Calculated properties

## K$_2$NaCl$_3$ (space group #164)
PBE+D3(BJ) results
remark: doubtful: it includes the strain energy of another functional's geometry
heat of formation: -2.06 eV atom⁻¹

## α-iron, (110) surface plane, d$_{slab}$ = 5.9 Å
GGA-PBE results
net magnetization: 2.52 μB per atom

## Mg$_3$ZnO$_4$ (space group #65), neutral vacant O site (next to 4 Mg and 2 Zn), 32-site supercell
r2SCAN meta-GGA results
calculated maximum gap around the Fermi energy: 2.802 eV
calculated ε(lowest unoccupied) − ε(highest occupied): 2.802 eV

## tungsten diselenide, freestanding sheet
HSE03 results
electron affinity χ: 3.35 eV